Simulation summary

[r2SCAN on r2SCAN+rVV10 geometries] Si0.5Ge0.5(100) with all dimers as OH–Si–Ge–H, alternating in orientation along the row, C atom (in C5H2F6O2; bonded to H and 2 C) of reacted hexafluoroacetylacetone (enol) (inserted into a surface Ge-Si bond), at a coverage of 0.82/nm² (remark: one random arrangement of the alloy; other products may be lower): C Bader charge (ground state) = 0.19 e, Bader charge on C in the core-hole state, including the charge of the hole = -1.21 e, increase in the adsorbate's Bader electron population with the core hole (an overestimate of the charge transfer) = 0.23
[r2SCAN on r2SCAN+rVV10 geometries] clean AlN(10-10) surface, C atom (bonded to 3 H and C; C-C 1.52 Å) of intact adsorbed SiH3(NiPr2), at a coverage of 1.08/nm² (remark: at best metastable, as a reacted form is lower): C Bader charge (ground state) = -0.06 e, Bader charge on C in the core-hole state, including the charge of the hole = -1.12 e, increase in the adsorbate's Bader electron population with the core hole (an overestimate of the charge transfer) = 0.13
[r2SCAN meta-GGA] monoclinic hafnium oxide, C_O–Cu_i complex, charge -1, on the O site with 4 Hf at 2.14 to 2.25 Å, atom: C with 1 Cu at 1.92 Å and 4 Hf at 2.13 to 2.22 Å, part of the defect: net Bader charge on C in the ground state = -1.76 e
[r2SCAN on r2SCAN+rVV10 geometries] bare C54-TiSi2(001), C atom (in C6H18N3Ti; bonded to 3 H and N; 2.9 Å above the adsorbate-free surface's top heavy atom) of reacted TiCp(NMe2)3 (split into C6H18N3Ti (on Si and Ti) and C5H5 (on Ti)), coverage 0.64 per nm² (remark: the thin slab distorts; the surface is metastable, as it has a lower form; other products may be lower): C Bader charge (ground state) = 0.29 e, Bader charge on C in the core-hole state, including the charge of the hole = -0.81 e, increase in the adsorbate's Bader electron population with the core hole (an overestimate of the charge transfer) = 0.67
[r2SCAN on r2SCAN+rVV10 geometries] pristine aluminum (111) substrate, C atom (in C8H13Pt; bonded to H, 2 C and Pt; one of 4 alike) of the adsorbed product of the step Pt(MeCp)Me3 → Pt(MeCp)Me2* + Me*, at a coverage of 0.91/nm² (remark: the product may have lower forms): C Bader charge (ground state) = -0.13 e, Bader charge on C in the core-hole state, including the charge of the hole = -1.24 e, increase in the adsorbate's Bader electron population with the core hole (an overestimate of the charge transfer) = 0.47, spread of the C 1s initial-state shifts across like atoms (highest minus lowest) = 0.31 eV
[r2SCAN meta-GGA] 4H-silicon carbide (space group No. 186), Al_Si–O_C complex, 4H polytype, charge +1, on the Si site with 4 C at 1.88 to 1.89 Å and the C site with 4 Si at 1.88 to 1.90 Å, atom: C with 3 Si at 1.84 to 1.87 Å and 1 Al at 1.94 Å, 1.9 Å from the defect: net Bader charge on C in the ground state = -2.79 e, C Bader charge variation ΔQ with respect to the perfect lattice = -0.06 e
[r2SCAN on r2SCAN+rVV10 geometries] hydroxyl-covered anatase TiO2(001) with a terminal OH density of 4.7 × 10¹⁴ cm⁻², C atom (bonded to H and 2 N) of intact adsorbed imidazole, at a coverage of 0.78/nm² (remark: the real surface's full reconstruction is left out): C Bader charge (ground state) = 1.07 e, Bader charge on C in the core-hole state, including the charge of the hole = -0.19 e, increase in the adsorbate's Bader electron population with the core hole (an overestimate of the charge transfer) = 0.14
[r2SCAN on r2SCAN+rVV10 geometries] fluorinated w-ZnO(10-10), 11.9 F nm⁻², C atom (in C2H6In; bonded to 3 H and In; C-In 2.15 Å) of reacted InMe3 (split into C2H6In (on F and O) and CH3 (on Zn)), at a coverage of 0.75/nm² (remark: the surface is metastable, as it has a lower form; other products may be lower): C Bader charge (ground state) = -0.50 e, Bader charge on C in the core-hole state, including the charge of the hole = -1.24 e, increase in the adsorbate's Bader electron population with the core hole (an overestimate of the charge transfer) = 0.14
[r2SCAN on r2SCAN+rVV10 geometries] pristine tungsten (110) substrate, C atom (in C5H7O2; bonded to H and 2 C, and to W of the surface) of the adsorbed product of the step Cu(acac)2 → Cu(acac)* + acac*, at a coverage of 0.88/nm² (remark: the product may have lower forms): C Bader charge (ground state) = -0.21 e, Bader charge on C in the core-hole state, including the charge of the hole = -1.25 e, increase in the adsorbate's Bader electron population with the core hole (an overestimate of the charge transfer) = 0.88
[r2SCAN on r2SCAN+rVV10 geometries] bare Ge(100) p(2×2) surface with tilted dimers, C atom (in C8H24N4Ta; bonded to 3 H and N; one of 8 alike) of the adsorbed product of the step Ta(NMe2)5 → Ta(NMe2)4* + NMe2*, at a coverage of 0.78/nm² (remark: the product may have lower forms): C Bader charge (ground state) = 0.38 e, Bader charge on C in the core-hole state, including the charge of the hole = -0.74 e, increase in the adsorbate's Bader electron population with the core hole (an overestimate of the charge transfer) = 0.23, spread of the C 1s initial-state shifts across like atoms (highest minus lowest) = 0.30 eV
[r2SCAN on r2SCAN+rVV10 geometries] bare NiAl(110), C atom (in a molecule with no bond to the surface; bonded to 3 C and Pt) of intact adsorbed Pt(MeCp)Me3, coverage 1.08 per nm²: C Bader charge (ground state) = -0.12 e
[r2SCAN on r2SCAN+rVV10 geometries] clean (-111)-oriented monoclinic ZrO2 surface, C atom (in C3H5O2; bonded to 2 H and 2 C) of reacted EtCOOH (split into C3H5O2 (on Zr) and H (on O)), at a coverage of 0.75/nm² (remark: other products may be lower): C Bader charge (ground state) = 0.06 e, Bader charge on C in the core-hole state, including the charge of the hole = -1.07 e, increase in the adsorbate's Bader electron population with the core hole (an overestimate of the charge transfer) = 0.15
[r2SCAN meta-GGA] trigonal diniobium nitride (space group No. 162), migration of the C interstitial, resting state C_N plus kicked-out N, rate-limiting saddle of three-dimensional migration, CN = 4 Nb, off-lattice host N: net Bader charge of carbon = -1.58 e, V_Bader(C) = 11.4 Å3
[r2SCAN on r2SCAN+rVV10 geometries] α-cristobalite SiO2(101) with 4.9 single silanols per nm², C atom (in C4H12NOSi; bonded to 3 H and C; one of 3 alike) of the adsorbed product of the step O-SiH2(NHtBu)* + OH → O-SiH(NHtBu)(OH)* + H (earlier: SiH2(NHtBu)2 binds at O-H and loses NHtBu as tBuNH2), coverage 0.61 per nm² (remark: the product may have lower forms): C Bader charge (ground state) = -0.03 e, Bader charge on C in the core-hole state, including the charge of the hole = -1.08 e, increase in the adsorbate's Bader electron population with the core hole (an overestimate of the charge transfer) = 0.07, spread of the C 1s initial-state shifts across like atoms (highest minus lowest) = 0.16 eV
[r2SCAN on r2SCAN+rVV10 geometries] adsorbate-free cubic-phase TaN(100) with structural distortion, C atom (bonded to 3 H and Ga) of intact adsorbed GaMe3, at a coverage of 0.65/nm² (remark: the thin slab distorts; the surface is metastable, as it has a lower form): C Bader charge (ground state) = -0.38 e, Bader charge on C in the core-hole state, including the charge of the hole = -1.23 e, increase in the adsorbate's Bader electron population with the core hole (an overestimate of the charge transfer) = 0.40
[r2SCAN on r2SCAN+rVV10 geometries] clean NiSi(010) slab (Miller indices referred to the Pnma cell with b shortest), C atom (bonded to N and 3 C; C-N 1.49 Å, C-C 1.53 Å) of intact adsorbed SiH2(NHtBu)2, at a coverage of 0.44/nm² (remark: the thin slab distorts; the surface is metastable, as it has a lower form): C Bader charge (ground state) = 0.42 e, Bader charge on C in the core-hole state, including the charge of the hole = -0.68 e, increase in the adsorbate's Bader electron population with the core hole (an overestimate of the charge transfer) = 0.39